Computed values

- NaZnP [P-6m2]: DFT (r2SCAN) formation energy per atom -0.52 eV/atom
- InTiSeS [R3m]: MACE-MPA-0 (machine-learned potential) formation energy per atom -0.94 eV/atom
- Pb2ZnS3 [Immm]: rVV10+SOC formation energy per atom -0.54 eV/atom
- Zr2ZnN (zirconium zinc nitride) [P63/mmc]: DFT-PBEsol formation energy per atom -1.06 eV/atom